Formula	Symmetry	System	Method	Electronic DOS in a window of about ±0.4 eV centered on the Fermi energy [states/eV per atom]
Ti3Ni	Pm-3n	Co substituting for Ni, 1 in 8	hybrid DFT (HSE06)	0.864
Ni<sub>3</sub>AuSb<sub>8</sub>	R-3	-	BEEF-vdW	0.424